DFT results

- Fr2Pt3Te4 (Fmmm): r²SCAN+rVV10 mean Bader basin volume V_Bader of Fr 41.7 Å³, mean Bader basin volume V_Bader of Pt 25.4 Å³, mean Bader basin volume V_Bader of Te 36.3 Å³
- Au2 Sb1 Tb5 (I4/mcm, #140): r2SCAN minimum Tb–Au interatomic distance 3.00 Å, minimum Tb–Sb interatomic distance 3.25 Å
- As1 Ca1 Pt3 (P4/nmm, #129): r2SCAN optical dielectric constant (real part, 633 nm) -0.86, imaginary permittivity ε″ at 633 nm 24
- C1 Li1 N1 S1 (Pnma, #62): r²SCAN shifted to the HSE06 gap real part of the refractive index for E ∥ a at 589 nm 1.96, refractive index at 589 nm for light polarized along b 1.68, refractive index for 589 nm light polarised parallel to the c-axis 2.28
- Al5 La2 Ni3 (Ibam, #72): r2SCAN ⟨q_Bader⟩(La) 1.33 e, ⟨q_Bader⟩(Ni) -1.97 e, ⟨q_Bader⟩(Al) 0.65 e
- Cr1 O6 W1 Zn2 (P21/c, #14): r²SCAN+U 11 component of the elastic stiffness tensor in Voigt notation 359 GPa, 12 component of the elastic stiffness tensor in Voigt notation 171 GPa, 13 component of the elastic stiffness tensor in Voigt notation 130 GPa, 22 component of the elastic stiffness tensor in Voigt notation 377 GPa, 23 component of the elastic stiffness tensor in Voigt notation 134 GPa, 33 component of the elastic stiffness tensor in Voigt notation 353 GPa
- C1 Pb1 Tm3 (Pm-3m, #221): r2SCAN ⟨q_Bader⟩(Tm) 1.48 e, ⟨q_Bader⟩(Pb) -2.11 e, ⟨q_Bader⟩(C) -2.33 e
- Pd1 Si1 Zr1 (P21/m, #11): r2SCAN atomic volume 16.4 Å^3/atom
- C9H10N4O2S (P-1, #2): r²SCAN+rVV10 shifted to the HSE06 gap photon energy hν at the 1 per micron onset of direct absorption 3.92 eV, calculated absorption threshold measured from the band-gap energy 0.06 eV, photon energy hν at the 10 per micron onset of direct absorption 4.03 eV, α_dir(589 nm) 0.00 per μm, ideal solar cell efficiency η (thickness L = 0.5 μm, direct absorption) 0.1 %
- Al1 Ca1 Pd1 Sr1 (R3m, #160): r²SCAN+rVV10 11 component of the elastic stiffness tensor in Voigt notation 49.5 GPa, 12 component of the elastic stiffness tensor in Voigt notation 35.0 GPa, 13 component of the elastic stiffness tensor in Voigt notation 17.9 GPa, 33 component of the elastic stiffness tensor in Voigt notation 28.4 GPa, 44 component of the elastic stiffness tensor in Voigt notation 7.1 GPa, 14 component of the elastic stiffness tensor in Voigt notation 3.1 GPa
- Si2 Ti1 (Pnma, #62): r2SCAN reflectance at 450 nm 52 %, reflectance at 550 nm 53 %, reflectance at 633 nm 55 %, reflectance at 650 nm 56 %
- Ti2NiSb (P21/m): r2SCAN maximum ρλ over the transport axes 30.4 ×10⁻¹⁶ Ω m²
- Ca1 Mg2 Y1 (P4/mmm, #123): r2SCAN optical dielectric constant (real part, 633 nm) -5.9, imaginary permittivity ε″ at 633 nm 10
- P1 Sb3 Ti5 (P63/mcm, #193): r2SCAN number of electrons in occupied 3d states per Ti atom 3.1, occupied Ti 3d band center relative to the Fermi level -2.12 eV, number of electrons in occupied 5s states per Sb atom 1.5, occupied Sb 5s band center relative to the Fermi level -10.77 eV, number of electrons in occupied 5p states per Sb atom 3.7, occupied Sb 5p band center relative to the Fermi level -4.24 eV
- Ge3 Pt1 Sc4 (Pmm2, #25): r2SCAN reflectance at 450 nm 42 %, reflectance at 550 nm 47 %, reflectance at 633 nm 52 %, reflectance at 650 nm 53 %
- V2Fe21B6 (Fm-3m): r2SCAN formation enthalpy -0.18 eV per atom